first transition state in the aqueous cleavage of the Si-O bond of Si(OH)3-OHf(OH)3 (a cluster model of a silicate of Hf) by H3PO4, 3 further explicit waters, etchant at 1 mol/L, associative path; at this point: Si-O forms and H transfer by B3LYP-D4/C-PCM => Si–O distance to the leaving group 1.692 Å, imaginary frequency magnitude 795 cm^-1, incipient Si–O bond length 1.866 Å, ∠(incoming group···central atom–leaving group) 90 °